[r²SCAN] B19 TiAu martensite, V_Ti^{×}, Ti-rich regime: unrelaxed defect formation energy = 2.15 eV, change in net magnetic moment = 2.5 μB
[r2SCAN with HSE06 band edges] wurtzite BeSe (P63mc), interstitial H, in the growth that favours it most: formation energy (charge +1, Fermi level at VBM) = 1.25 eV, formation energy (charge -1, Fermi level at VBM) = 4.18 eV
[r2SCAN with HSE06 band edges] xenotime-type holmium orthoarsenate, Cl_O: ZPL energy for hole capture by the -1 charge state = 3.36 eV, relaxation energy for hole capture in charge state -1 = 1.29 eV, mean energy of the phonons coupled to hole capture by a centre of charge -1 = 59 meV, lower bound on the electron–phonon coupling strength (Huang–Rhys S) for hole capture at defect charge -1 = 21.6, classical barrier ΔEb for non-radiative hole capture in the -1 charge state = 0.83 eV, emission peak energy for radiative hole capture in charge state -1 = 2.07 eV
[r2SCAN+rVV10] rhombohedral Bi2Ge2Te5 (No. 160), V_Ge^{×}, 3a position, fractional coordinates 0, 0, 0.59, germanium-rich environment: unrelaxed defect formation energy = 0.06 eV, change in net magnetic moment = 0.0 μB
[HSE] orthorhombic CuRhSnS4 (011) (No. 74), terminated by Cu over 4 S, from the bulk band edges: EA = 5.19 eV
[HSE] rhombohedral SmHIBr (No. 160) (remark: 4f levels left out): theoretical single-layer band gap = 4.42 eV
[r²SCAN] monoclinic AgSiTeO6 (001) (No. 15), terminated by a half layer of Ag over 3 O, from the bulk band edges: EA = 6.09 eV
[r2SCAN with HSE06 band edges] lithium niobate-type zinc metagermanate, Li_Zn (remark: further charges may be stable): unpaired electron count at charge 0 = 1, unpaired electron count at charge -1 = 0.00